First-principles data

HSE06 run on titanium orthosilicate (#82), (001)-plane biaxial strain: -1.5% (remark: doubtful: the result may owe much to the strain of another method's geometry) finished: theoretical energy gap = 5.91 eV
LDA (VWN) run on TiAu2 (#139), (100)-plane biaxial strain: +2.4% finished: magnetic moment = 0.08 μB/atom
PBEsol0 run on LiZn2ScSe4 (#121), under 1 GPa finished: theoretical Eg (direct) = 3.964 eV
HSE06 run on wurtzite boron phosphide (#186), (10-10)-plane biaxial strain: +0.5% finished: theoretical energy gap = 1.79 eV [experiment: unstrained BP (phase not stated): band gap 2.1 eV (indirect, approximate)]
PET-OMat-S+D3(BJ) (machine-learned potential) run on P2S (#11) finished: lowest q = 0 optical phonon frequency ν_opt (minus sign if imaginary) = 110.7 cm-1
SevenNet-0 (machine-learned potential) run on Ca2PtAuP2 (P-6m2) finished: volume per atom = 20.8 A^3/atom
HSE06 run on BaSrI4 (R-3m) finished: theoretical energy gap = 4.25 eV
SOGGA run on AuInS2 (P-4m2) finished: formation energy = -0.25 eV per atom
HSE12+SOC run on TaNb2Mo5 (#139), (001)-plane biaxial strain: -1% finished: volume per atom = 16.0 A^3/atom
PBEsol run on B20 PtAl (#198) finished: DOS within ~0.2 eV of EF = 0.210 states/eV per atom
r²SCAN run on Li2LaScTe4 (#10), constrained to the Li2LaYTe4 lattice (remark: doubtful) finished: average ε∞ = 7.722, n_avg (long-wavelength limit, mean over directions) = 2.779
r²SCAN run on Cd2Zn2SeTe3 (#25) (remark: without LO-TO splitting) finished: highest optical phonon frequency at Γ = 188 cm-1
PBEsol run on RbGaAsH (#156) finished: theoretical Eg (direct) = 0.925 eV
r²SCAN run on KAgAl2S4 (#121) finished: static εr = 7.5
LAK run on Ca2AuCuP2 (#187), +1% (10-10) biaxial strain, out-of-plane dimension fixed finished: DOS within ~0.2 eV of EF = 0.142 states/eV per atom
LDA run on Fe2AlSi (#123) finished: bulk modulus K = 241 GPa
TM run on YPdP (#216) finished: orientationally averaged effective hole mass (harmonic average) = 0.157 mₑ
OFR2 run on InGa4AsSb4 (R3m) (remark: doubtful: it includes the strain energy of another functional's geometry) finished: formation energy = -0.18 eV per atom
HSE06+BSE run on CsRbAs2F8 (#5) finished: Eb^exc of the direct-exciton ground state = 2.225 eV, E_opt (first bright exciton) = 4.031 eV, refractive index n at 589 nm with electron-hole interaction = 1.617
r²SCAN run on TiV2Sn (#40) finished: DOS within ~0.2 eV of EF = 1.592 states/eV per atom
PBEsol run on Hf3GeO8 (#47) finished: lowest q = 0 optical phonon frequency ν_opt (minus sign if imaginary) = 55.12 cm-1, lattice thermal conductivity at 300 K, averaged over x, y and z = 11.13 W m⁻¹ K⁻¹, Tr(κL)/3 at 300 K with zero isotopic mass variance = 11.18 W m⁻¹ K⁻¹
r²SCAN run on Li3Rh6SiGe2 (Immm) finished: mean interatomic distance between silicon and its 8 nearest neighbouring atoms = 2.494 angstrom
SevenNet-0 (machine-learned potential) run on SrAg2SiSe4 (#121) finished: lowest q = 0 optical phonon frequency ν_opt (minus sign if imaginary) = -31.79 cm-1
PBEsol+D3 run on Cd3Hg3Se5Te (P3m1) finished: formation energy = -0.33 eV per atom